Computed values

interstitial O near the interface of amorphous SiO2 on amorphous InGaZnO4, 1.8 Å into the amorphous SiO2 from interface 1, bonded to 2 Si at charge +2, bonded to 2 Si at charge -2 by hybrid DFT (HSE06) (remark: one site in one model; a metastable level; this method missed its lab check) => -1/-2 trap level above the valence band edge of amorphous SiO₂ 2.69 eV, thermodynamic transition level (-1/-2), energy below the conduction band minimum of amorphous SiO₂ 4.78 eV
C atom in an interstitial position near the boundary between nitrided SiO₂ and 4H-SiC polar faces, 0.6 Å into the amorphous SiO2 from interface 2, the C face, (000-1), of 4H-SiC against nitrided SiO2, bonded to 1 C + 3 Si at charge +2, bonded to 1 C + 2 Si at charge -4 by hybrid DFT (HSE06) (remark: one site in one model; one charge is only metastable; includes a wider rearrangement of the stack; its rebonding leaves an atom further out short of a bond; the defect moves or rebonds away from this site; not converged with the cell's size; this method missed its lab check) => -2/-3 trap level above the valence band edge of amorphous SiO₂ 5.55 eV, thermodynamic transition level (-2/-3), energy below the conduction band minimum of amorphous SiO₂ 1.92 eV, (-3/-4) charge transition level above the VBM of 4H-SiC 4.32 eV, -3/-4 transition level below the CBM of 4H-SiC -1.18 eV, -3/-4 trap level above the valence band edge of amorphous SiO₂ 6.59 eV, thermodynamic transition level (-3/-4), energy below the conduction band minimum of amorphous SiO₂ 0.88 eV
a Ga vacancy near the interface of SiO2 on the polar faces of Al0.25Ga0.75N, 3.2 Å into the Al0.25Ga0.75N from interface 1, the metal face, (0001), of Al0.25Ga0.75N against SiO2, at a site bonded to 4 N by hybrid DFT (HSE06) (remark: one site in one model; this method missed its lab check) => -1/-2 trap level above the valence band edge of amorphous SiO₂ 2.96 eV, thermodynamic transition level (-1/-2), energy below the conduction band minimum of amorphous SiO₂ 4.51 eV
substitutional Hf on the Si site near the interface of orthorhombic Hf₀.₅Zr₀.₅O₂(100) on amorphous SiO₂, at a depth of 2.1 Å in amorphous SiO₂ from interface 2, 4-fold coordinated by O by hybrid DFT (HSE06) (remark: one site in one model; a metastable level; includes a wider rearrangement of the stack; involves a charge at which the stack's own anions bond to each other; not converged with the cell's size; its depth differs with its charge; this method missed its lab check) => +3/+2 trap level above the valence band edge of amorphous SiO₂ 1.76 eV, thermodynamic transition level (+3/+2), energy below the conduction band minimum of amorphous SiO₂ 5.71 eV, thermodynamic transition level (+2/+1) with respect to the valence band maximum of orthorhombic Hf₀.₅Zr₀.₅O₂ 1.85 eV, (+2/+1) CTL below the CBM of orthorhombic Hf₀.₅Zr₀.₅O₂ 3.72 eV, +2/+1 trap level above the valence band edge of amorphous SiO₂ 2.35 eV, thermodynamic transition level (+2/+1), energy below the conduction band minimum of amorphous SiO₂ 5.12 eV
vacant Si site near the interface between a SiO₂ overlayer and Si₀.₇₅Ge₀.₂₅(110) constrained to the in-plane lattice of Si, Si₀.₇₅Ge₀.₂₅ side of interface 1, depth 8.7 Å, 4 Si first neighbours by hybrid DFT (HSE06) (remark: one site in one model; one charge is only metastable; a nearby site is lower; a lower state of another sort isn't counted; not converged with the cell's size; this method missed its lab check) => +1/0 trap level above the valence band edge of amorphous SiO₂ 3.57 eV, thermodynamic transition level (+1/0), energy below the conduction band minimum of amorphous SiO₂ 3.90 eV